[HSE06 on r²SCAN geometries] InGaZnO4 (amorphous, low density, 5.53 g/cm³), In atom (bonded to 5 O at 2.09 to 2.42 Å), quenched, defect-free, sample ID 2 (remark: such values missed their lab check, which had only other elements; a learned potential made the glass): quadrupole coupling C_Q of ¹¹⁵In = -220 MHz